Calculated properties

crystal; case; theory; remark; bond-averaged Br-Ga ICOHP for added Br atoms with Ga coordination number 1 [eV]; ICOBI bond index of the Br–Ga bonds, averaged over added Br with Ga coordination number 1
GaN(101̄0), initially unterminated, after 1.0 N/nm² were exchanged for 3 Br each; cell area 0.99 nm²; r2SCAN+rVV10; from a provisional projection; -6.67; 0.94